Ga2AsSb (space group R3m, rhombohedral) by PBEsol -> average DOS within approximately ±0.4 eV of the Fermi level 0.046 states/eV per atom
Ti5Nb2C3N4 (space group R3m, rhombohedral) by LAK -> average DOS within approximately ±0.4 eV of the Fermi level 0.325 states/eV per atom
In3Ga2P3As2 (space group Cm, monoclinic), neutral missing indium atom (v_In) (next to 4 P), supercell size: 30 atoms by PBE (remark: doubtful) -> total spin moment ms of the cell 0.229 Bohr magnetons, maximum local spin moment 0.030 Bohr magnetons
Ti2AlN MAX phase, (11-20) facet, t_film = 7.5 Å by PBE -> surface energy σ 2.2 J m-2
FeVS2Te2 (space group Cm), sheet, 1 layer by vdW-DF-C09 -> magnetization M 0.1 μB/atom
Ti2Co4AgAl (space group Cmmm, orthorhombic) by PBEsol -> average DOS within approximately ±0.2 eV of the Fermi level 0.443 states/eV per atom
GeS2 (space group P3221), (10-10) surface, 11.5 Å film by r2SCAN -> ionisation energy 6.4 eV
FeNiB2 (space group Amm2, orthorhombic), substitutional cobalt impurity at the nickel site (Co_Ni), 1 in every 6 substituted by PBE -> energy of substitution -0.3 eV
RbNaH2 (space group P4/mmm, tetragonal) by HSE06@PBE -> theoretical band gap Eg 3.0 eV
CaC2 (space group I4/mmm, tetragonal), (001) facet, t_film = 12.7 Å by LDA -> E_vac − E_CBM 4.7 eV
Ti3Nb2C2N3 (space group R3m) by PBE -> lattice constant a 3.071 Å, lattice parameter c 37.89 Å
geikielite (MgTiO3) (space group R-3, rhombohedral), (0001) facet, t_film = 9.2 Å by BLYP -> E_vac − E_CBM 2.2 eV